{"compound": "Ag2Mn2AlS6", "space_group": "C2/m", "method": "r2SCAN+SOC", "orbital moments (spins along [1 0 0.39], Ag) [μB]": 0.005}
{"compound": "FeTaTe3", "space_group": "P21/m", "system": "neutral tantalum vacancy defect, Ta-rich", "method": "r2SCAN+rVV10", "unrelaxed formation energy [eV]": 3.12}
{"compound": "SrScIr4", "space_group": "F-43m", "method": "DFT-r2SCAN", "field gradient Vzz (Ir) [×10²¹ V/m²]": -22.3, "field gradient's asymmetry (Ir)": 0.00, "quadrupole coupling size (Ir) [MHz]": 439, "highest NQR line (Ir) [MHz]": 220}
{"compound": "amorphous Al2O3/GaN interface", "method": "DFT-r2SCAN", "remark": "a learned potential made the glass", "insulator density [g/cm³]": 3.015, "insulator's optical permittivity": 2.713}